Computed values

La$_5$RuGe$_3$ in No. 193 was studied in r²SCAN, where its total magnetic moment per atom equals 0.0 μB per atom. Within r²SCAN+rVV10, GdAs23Te12Se24 in Cm is found to have a ρ of 5.57 g cm⁻³, an energy above the convex hull of competing phases of 12 meV atom⁻¹ and an atomization energy per atom of 2.99 eV/atom.